Q: What does mBJ give for C10H12O8 (space group #2) (under 6 GPa) (remark: doubtful)?
A: The hole effective mass mh* harmonically averaged over directions is 8.422 m_0.

Task: estimate the r2SCAN+rVV10 result for MoO4W (space group #38).
Answer: hole effective mass mh* harmonically averaged over directions 0.488 m_0

Q: What does DFT-PBEsol give for SnTe3Th (space group #11)?
A: The hole effective mass mh* harmonically averaged over directions is 0.198 m_0, the arithmetic mean of the Voigt and Reuss shear moduli is 24.01 GPa, the Young's modulus E in the Hill approximation is 59.67 GPa, the VRH Poisson's ratio is 0.243 and the longitudinal sound velocity vl (polycrystalline) is 3.074 km/s.

Q: What does TPSS give for Al2MgSe4 (space group #39)?
A: The hole effective mass mh* harmonically averaged over directions is 1.248 m_0.

Task: estimate the r2SCAN+D3(BJ) result for Mg4S2I3Br (space group Cm).
Answer: hole effective mass mh* harmonically averaged over directions 0.565 m_0, arithmetic mean of the Voigt and Reuss shear moduli 15.47 GPa, Young's modulus E in the Hill approximation 38.94 GPa and VRH Poisson's ratio 0.259

Task: estimate the LAK result for Al6AsP5 (space group #8) (uniaxial strain ε = -2% along [001]).
Answer: hole effective mass mh* harmonically averaged over directions 0.391 m_0

Q: What does DFT-PBEsol give for K2CeAg2S4 (space group C2/m) (-4.5% uniaxial strain along [001])?
A: The hole effective mass mh* harmonically averaged over directions is 1.000 m_0, the elastic strain energy is 8.045 meV/atom and the axial stress under uniaxial loading (tensile positive) is -2.301 GPa.

Q: What does r2SCAN+rVV10 give for Br7ClCr2 (space group #8) (remark: doubtful)?
A: The hole effective mass mh* harmonically averaged over directions is 1.232 m_0.

Q: What does DFT-PBEsol give for Mg4O5Sr (space group #12)?
A: The hole effective mass mh* harmonically averaged over directions is 0.903 m_0.

Q: What does rVV10 give for Al4CF6O (space group #160)?
A: The hole effective mass mh* harmonically averaged over directions is 1.014 m_0.

Task: estimate the DFT (LDA) result for GeSi5 (space group P2/c).
Answer: hole effective mass mh* harmonically averaged over directions 0.202 m_0

Q: What does SOGGA11 give for Mo3WO12 (space group Cm) (+1% biaxial strain in the (001) plane) (remark: doubtful)?
A: The hole effective mass mh* harmonically averaged over directions is 2.044 m_0.

Q: What does rVV10 give for C5H7N11O6 (space group #2) (remark: doubtful)?
A: The hole effective mass mh* harmonically averaged over directions is 5.154 m_0.

Q: What does r2SCAN+D3(BJ) give for C4H8N2O2Se (space group P-1) (+1% biaxial strain in the (010) plane, other dimensions held) (remark: doubtful: the cell may not be fully relaxed)?
A: The hole effective mass mh* harmonically averaged over directions is 4.059 m_0.

Q: What does SCAN+rVV10 give for BiCa3Na3Sb2 (space group #189)?
A: The hole effective mass mh* harmonically averaged over directions is 0.304 m_0.

Task: estimate the vdW-DF-C09 result for Al2INaS3 (space group #8) (same cell size and shape as AgAl2S3I) (remark: doubtful).
Answer: hole effective mass mh* harmonically averaged over directions 0.762 m_0